Simulation summary

According to PET-OMAD-S (machine-learned potential), AlSc<sub>2</sub>N<sub>3</sub> (P2<sub>1</sub>/m, monoclinic) has an incompressibility of 215 GPa.